PBE gives AlGa2InSe6 (space group #8) a CBM effective mass of 0.16 m_0.

WC predicts that AlGaPAs (space group #25) (under uniaxial strain of -0.8% in the [010] direction) has a CBM effective mass of 0.31 m_0.

LDA gives Al2ScGaO6 (space group #146) (ε_biax = -0.75% in the (0001) plane) a CBM effective mass of 0.46 m_0.

r2SCAN predicts that a two-dimensional (2D) nanosheet of W3S4Se2 (in-plane εxx = εyy = +2.4%) has a CBM effective mass of 0.28 m_0.

PBE gives NbTaO5 (space group #25) (uniaxial strain ∥ [001]: +1%, transverse dimensions constant) a CBM effective mass of 0.63 m_0.

PW91 predicts that Al2GaInN4 (space group #115) has a CBM effective mass of 0.20 m_0.

PBE+U predicts that SnZn2GeO6 (space group #146) has a CBM effective mass of 0.19 m_0.

PBEsol+D3 predicts that a two-dimensional (2D) nanosheet of GaSe has a CBM effective mass of 0.15 m_0.

PBEsol predicts that YScGaN3 (space group Imm2) has a CBM effective mass of 0.34 m_0.

LDA predicts that B1 LiF (under uniaxial strain of -0.8% in the [001] direction) has a CBM effective mass of 0.95 m_0.

TPSS predicts that beta-quartz GeO2 (space group #180) has a CBM effective mass of 0.38 m_0.

r2SCAN gives InCu2ScO4 (space group #12) (+3% (010) biaxial strain, out-of-plane dimension fixed) a CBM effective mass of 0.50 m_0.

PBEsol gives ZnCdTe2 (space group #25) (+1.5% (001) biaxial strain, out-of-plane dimension fixed) a CBM effective mass of 0.05 m_0.

PBE+D3(BJ) gives GaIn3Se4 (space group #156) (remark: doubtful: the gap is so narrow that the bands may be inverted) a CBM effective mass of 0.07 m_0.

r²SCAN+rVV10 gives AlFeBi2O6 (space group #25) (+2% (001) biaxial strain, out-of-plane dimension fixed) (remark: not the ground state; doubtful) a CBM effective mass of 3.07 m_0.

PBE predicts that TiZrHf2O8 (space group #121) (under uniaxial strain of +1.6% in the [100] direction) has a CBM effective mass of 2.72 m_0.

PBEsol predicts that HfSiC2 (space group #160) (ε_biax = +1.5% in the (0001) plane) (remark: doubtful) has a CBM effective mass of 0.86 m_0.

GLLB-SC gives Zn3CdO4 (space group #215) a CBM effective mass of 0.19 m_0.

PBEsol gives In2CaSe4 (space group #82) a CBM effective mass of 0.19 m_0.

LDA predicts that Cd5PbS2Se4 (space group #8) (under uniaxial strain of -1.5% in the [010] direction) has a CBM effective mass of 0.18 m_0.

revPBE predicts that Ga4In2P5As (space group #8) (under uniaxial strain of -1.2% in the [100] direction) has a CBM effective mass of 0.12 m_0.

PBEsol gives cubic SnSrO3 (at 5 gigapascals) a CBM effective mass of 0.22 m_0.

GFN1-xTB (tight binding) gives Ti3GeO8 (space group #8) (ε_biax = -1.5% in the (100) plane) (remark: doubtful: it relaxed to a cell whose proportions differ from the given one's by over 8%) a CBM effective mass of 1.52 m_0.

PW91 gives rock-salt AlN (at 1.5 gigapascals) a CBM effective mass of 0.39 m_0.

revPBE predicts that Zr3GeO8 (space group P-43m) has a CBM effective mass of 2.21 m_0.

PBE predicts that MgSeO (space group #146) has a CBM effective mass of 0.86 m_0.

PBE predicts that PbTi2SnO6 (space group P4/mmm) (at 3 GPa) (remark: doubtful) has a CBM effective mass of 0.66 m_0.

PBE predicts that Ga4ZnCdO8 (space group #12) (+1% (001) biaxial strain, out-of-plane dimension fixed) has a CBM effective mass of 0.17 m_0.

r²SCAN+rVV10 predicts that TiSn2Ba3O9 (space group #123) (ε_biax = +1.6% in the (100) plane) has a CBM effective mass of 0.25 m_0.

PBEsol predicts that a two-dimensional (2D) nanosheet of GeBiSbTe4 (in-plane εxx = εyy = +0.5%) (remark: doubtful: the gap is so narrow that the bands may be inverted) has a CBM effective mass of 0.09 m_0.

PBE predicts that SbTaF8 (space group #65) (remark: doubtful) has a CBM effective mass of 1.23 m_0.

PBE gives SrBaF2Cl2 (space group #166) a CBM effective mass of 1.09 m_0.